1. IrZn3 [I4/mmm]: r2SCAN average Bader volume of Ir 19.9 Å3, average Bader volume of Zn 11.5 Å3
2. La₅AgIn₄ [P4/mmm]: r2SCAN average Bader volume of La 26.1 Å3, average Bader volume of Ag 30.1 Å3, average Bader volume of In 35.5 Å3
3. SrCa3Ag4 [P4/mmm]: r2SCAN average Bader volume of Sr 20.5 Å3, average Bader volume of Ca 15.5 Å3, average Bader volume of Ag 35.7 Å3
4. CsLiPtBr6 [P312]: r2SCAN+rVV10 average Bader volume of Cs 39.4 Å3, average Bader volume of Li 3.7 Å3, average Bader volume of Pt 16.1 Å3, average Bader volume of Br 36.3 Å3
5. TiOF2 [C2221]: r2SCAN+rVV10 average Bader volume of Ti 6.9 Å3, average Bader volume of O 14.7 Å3, average Bader volume of F 13.4 Å3
6. CaNi₆Al₁₂ [R3̄m]: r2SCAN average Bader volume of Ca 15.2 Å3, average Bader volume of Ni 25.8 Å3, average Bader volume of Al 9.6 Å3
7. Ca₃Mg₂In₃ [Immm]: r2SCAN average Bader volume of Ca 16.0 Å3, average Bader volume of Mg 11.4 Å3, average Bader volume of In 46.8 Å3
8. PaRu₂Au [P4/mmm]: r2SCAN average Bader volume of Pa 17.4 Å3, average Bader volume of Ru 16.3 Å3, average Bader volume of Au 18.6 Å3
9. Ca2Cu4GaGe3 [P-4m2]: r2SCAN average Bader volume of Ca 13.5 Å3, average Bader volume of Cu 16.0 Å3, average Bader volume of Ga 17.5 Å3, average Bader volume of Ge 21.0 Å3
10. Ag₆Au₅Zn [C2/m]: r2SCAN average Bader volume of Ag 16.3 Å3, average Bader volume of Au 19.0 Å3, average Bader volume of Zn 12.6 Å3
11. VMn₃Ir₁₂ [P4/mmm]: r2SCAN average Bader volume of V 8.3 Å3, average Bader volume of Mn 9.0 Å3, average Bader volume of Ir 15.6 Å3
12. La₂MgPtO₆ [P2₁/c]: r2SCAN average Bader volume of La 17.6 Å3, average Bader volume of Mg 4.4 Å3, average Bader volume of Pt 12.0 Å3, average Bader volume of O 12.2 Å3
13. Sr3Ru2O7 [I4/mmm]: r2SCAN average Bader volume of Sr 16.2 Å3, average Bader volume of Ru 10.1 Å3, average Bader volume of O 12.7 Å3
14. Cs₂GeCl₄ [I4/mmm]: r2SCAN+rVV10 average Bader volume of Cs 38.4 Å3, average Bader volume of Ge 15.6 Å3, average Bader volume of Cl 32.8 Å3
15. ZrTiCu2Sn4 [P4mm]: r2SCAN average Bader volume of Zr 16.1 Å3, average Bader volume of Ti 12.4 Å3, average Bader volume of Cu 14.9 Å3, average Bader volume of Sn 24.1 Å3
16. K₂TlYCl₆ [P2₁/c]: r2SCAN+rVV10 average Bader volume of K 21.7 Å3, average Bader volume of Tl 32.0 Å3, average Bader volume of Y 13.8 Å3, average Bader volume of Cl 35.4 Å3